We ran HSE06 ΔSCF on r2SCAN geometries on an In atom (with a share of the trapped electrons; neighbours O at 2.11, 2.12 and 2.21 Å; nearest metal Zn at 2.64 Å; 1.87 Å from the defect) at an O vacancy (charge 0; the missing O was bonded to 2 In and 1 Zn; nearest metals Zn at 1.6 Å, In at 1.9 Å, In at 2.5 Å, Ga at 3.0 Å and Ga at 3.5 Å) in amorphous InGaZnO4 of low density (4.75 g/cm³) (remark: not checked against measurements; a learned potential made the glass) and found that its ΔE_B(In 3d) with respect to the pristine-film In average is -0.18 eV.